Simulation summary

| Compound | Symmetry | System | Functional | Result |
|---|---|---|---|---|
| HfZr3O8 | P1 | -4.5% biaxial strain in the (001) plane, other dimensions held | HSE06@PBE | computed band gap 6.1 eV |
| TiCoNiAl | No. 99 | - | PET-OMat-S (machine-learned potential) | bulk modulus 155 GPa |
| GaAlNP | No. 25 | - | PBE | longest distance from P to its first shell of neighbours 2.318 Å |
| Fe5Co4Pd | No. 83 | - | PBEsol | magnetic moment 2.1 μB/atom |
| PtSn4 | Ccce | +1.5% biaxial strain in the (001) plane | PBE | density of states within about 0.2 eV of the Fermi level 0.344 states/eV per atom |
| Na2TaNbO6 | No. 146 | - | SevenNet-l3i5 (machine-learned potential) | elastic constant C44 41.58 GPa |
| ordered W0.5Mo0.5N | No. 164 | - | PW91 | density of states within about 0.2 eV of the Fermi level 0.447 states/eV per atom; mean Fermi velocity 7.278 10⁵ m/s |
| MnZn3 | No. 123 | (001) biaxial strain, ε = -0.8% | PBEsol | magnetic moment 0.0 μB/atom |